First-principles data

PBEsol run on Li7BiO6 in R3, on the lattice of Li7NbO6 finished: B_0 = 113 GPa
MACE-MPA-0 (machine-learned potential) run on MnRh in Pm-3m finished: B_0 = 192 GPa
LDA run on PbGe in F-43m, at 4 GPa finished: B_0 = 63 GPa
PET-OMat-S (machine-learned potential) run on Sr2GaSbO6 in Fm-3m finished: B_0 = 146 GPa